First-principles data

According to HSE06, WC-type ZrS (biaxially strained by +2% in the (10-10) plane) has a near-Fermi-level density of states (DOS, window half-width ≈ 0.2 eV) of 0.044 states/eV per atom, an E(ε) − E(0) of 12.63 meV atom⁻¹ and a mean in-plane stress σ∥ (positive = tensile) of 5.707 GPa.